Calculated properties

crystal  system  functional  remark  core-level N 1s binding-energy shift (relative to N bonded to H and 2 C in gaseous HNEtMe, after adding the adsorbate-free surface's work function) [eV]  initial-state part of the N 1s shift (relative to N bonded to H and 2 C in gaseous HNEtMe, after adding the adsorbate-free surface's work function) [eV]  final-state (screening) part of the N 1s shift (relative to N bonded to H and 2 C in gaseous HNEtMe, after adding the adsorbate-free surface's work function) [eV]
Mo(110) (clean surface)  N atom (bonded to H and 2 C, and to Mo of the surface) of intact adsorbed HNEtMe, adsorbate coverage of 0.89 per nm²  r2SCAN ΔSCF on r2SCAN+rVV10 geometries  not checked against measurements  -0.10  2.79  -2.89